Simulation summary

PtZnO2 (P4/nmm), -2.25% biaxial strain in the (001) plane; rev-vdW-DF2; lattice constant a 3.911 Å; c-axis length 6.300 Å; D_calc 10.08 g cm⁻³; avg. NN distance r_NN 2.028 Å; shortest O–X distance (X in the first shell) 2.010 Å; maximum first-shell O–neighbour separation r_max 2.082 Å
cubic PbS (No. 216); r2SCAN0; calculated E_g 2.02 eV; vs measured: PbS (Fm-3m): band gap 0.41 eV (direct)
trigonal Cu2Pt (No. 164); DFT (PBE); density of states within about 0.2 eV of the Fermi energy 0.373 states/eV per atom; ⟨v_F⟩ 7.952 10⁵ m/s
rhombohedral Ge3Hf3N8 (No. 146); DFT (PBEsol); lattice constant a 9.975 Å; c-axis length 6.423 Å; D_calc 7.789 g cm⁻³; avg. NN distance r_NN 1.892 Å